{"formula": "Bi3PdZr2", "sg": "P-4m2, #115", "xc": "PBEsol", "cell volume per atom [A^3/atom]": 24}
{"formula": "Ag2Mg2Ca", "sg": "I4/mmm, #139", "case": "(100) biaxial strain, ε = +1%", "xc": "PBEsol", "average DOS within approximately ±0.2 eV of the Fermi level [states/eV per atom]": 0.496}